DFT results

## CdB2O4 (space group Cccm)
r2SCAN results
average electron effective mass: 0.51 mₑ

## TiNbPb$_2$As$_2$ (space group #99)
PBEsol results
lowest zone-center optical phonon frequency (negative if imaginary): -41.81 cm⁻¹

## HfZrSbP (space group #187)
HISS results
density of states within about 0.2 eV of the Fermi energy: 0.184 states/eV per atom

## Bi$_2$S$_2$Se (space group #160)
LDA results
formation enthalpy: -0.4 eV/atom